First-principles data

TlAlS₂ [C2/m]; HSE; mean atomic volume: 27.9 Å^3/atom
NiPtBe2 [Fm-3m], (111) surface, no spin; GGA-PBE; workfunction: 4.74 eV